DFT results

crystal & space group & system & theory & result \\
\hline
Hf$_{3}$Ge$_{2}$ & P4/mbm, no. 127 & B$_{i}^{0}$ center, simulation box of 30 atoms & PBE & max. displacement of host atoms 0.367 Å \\
Zr$_{3}$Ti$_{2}$VC$_{6}$ & C2/m, no. 12 & (0 1 0) slab, thickness t = 4.8 Å & PET-OMAD-S (machine-learned potential) & surface energy 3.55 J/m2 \\